BiNb2SbS4 in P-3m1, P dopant on a S site (site 2 of 2), on 1 of 16 sublattice sites by GGA-PBE (remark: doubtful) -> substitution energy 1.0 eV
CuAgGa2Se4 in I-4, Pd substituting for Cu, 1 in 4 by MACE-MPA-0 (machine-learned potential) -> substitution energy 0.5 eV